First-principles data

With HLE16, we obtain for Cd4Mg3Se7 (R3m) a hole effective mass (harmonic mean over directions) of 0.654 m_e.